First-principles data

crystal, space group, functional, remark, result
antifluorite K2O, "Fm-3m, no. 225", revPBE, -, calculated E_gap 1.70 eV
B4C, Cm, revPBE+D3, "in the model cell's axes, which needn't be the real crystal's", elastic stiffness constant C11 506 GPa; elastic stiffness constant C12 103 GPa; elastic stiffness constant C13 91.4 GPa; elastic stiffness constant C33 569 GPa; elastic stiffness constant C44 203 GPa; elastic stiffness constant C66 192 GPa